MnVO4 (C2/c) was studied in r2SCAN+U, where its largest atomic magnetic moment equals 3.33 Bohr magnetons, its μ_0M_s equals 0.00 T and its energy advantage of parallel spin alignment over the best alternative arrangement equals -2 meV per magnetic atom.

SnNb2O7 (Cmmm) was studied in r2SCAN+rVV10, where its mass density equals 5.28 g/cm3, its signed distance to the hull of all other phases (positive above) equals 154 meV atom⁻¹ and its cohesive energy per atom equals 6.18 eV per atom.

Within r2SCAN+rVV10, BiZn2Mn2GaTe4 (Pmn21) is found to have a formation enthalpy of -0.39 eV per atom.

Within r2SCAN+rVV10, Pt2Se (P-1) is found to have a mass density of 14.72 g/cm3, a signed distance to the hull of all other phases (positive above) of 21 meV atom⁻¹, a cohesive energy per atom of 5.23 eV per atom and a density of states at the Fermi level of 0.45 per eV per atom.

MgMnTa2Se6 (P3) was studied in r2SCAN+rVV10, where its volume per atom equals 21.8 Å³/atom.

Within r2SCAN+rVV10, In2SnO2 (Pbcm) is found to have a mass density of 5.87 g/cm3, a signed distance to the hull of all other phases (positive above) of 31 meV atom⁻¹ and a cohesive energy per atom of 4.13 eV per atom.

FeO (Pm-3m) was studied in r2SCAN+U, where its mass density equals 5.41 g/cm3, its signed distance to the hull of all other phases (positive above) equals 355 meV atom⁻¹ and its density of states at the Fermi level equals 0.10 per eV per atom. When FeO (cubic, Fm-3m) is measured, the density is 5700 kg/m³ (298 K).

Within r²SCAN, Nb2Cr4C3 (Pnma) (spin-paired calculation) is found to have a mass density of 7.23 g/cm3, a cohesive energy per atom of 5.67 eV per atom and a density of states at the Fermi level of 0.675 per eV per atom.

Within r2SCAN+rVV10, Mg3SnP2Se2 (P4/mmm) is found to have a total magnetic moment per atom of 0.00 μ_B/atom.

YGe2N3 (Cmce) was studied in r²SCAN, where its mass density equals 5.05 g/cm3 and its cohesive energy per atom equals 5.11 eV per atom.

NaAgSc2Se4 (R-3m) was studied in r²SCAN, where its bulk modulus equals 56 GPa.

Rb2NiSe3 (C2/m) was studied in r²SCAN, where its mass density equals 4.18 g/cm3, its signed distance to the hull of all other phases (positive above) equals 38 meV atom⁻¹ and its cohesive energy per atom equals 3.14 eV per atom.

AgSbTeS (R3m) was studied in vdW-DF3-opt2, where its calculated E_gap equals 0.00 eV.

YPSe3 (P2_1) was studied in r2SCAN+rVV10, where its total magnetic moment per atom equals 0.00 μ_B/atom.

Within r²SCAN, Dy2PdGeO6 (C2/c) is found to have a mass density of 7.74 g/cm3 and a signed distance to the hull of all other phases (positive above) of 36 meV atom⁻¹.

Within r²SCAN, Fe3Co4Sn (P4/mmm) is found to have a calculated E_gap of 0.00 eV.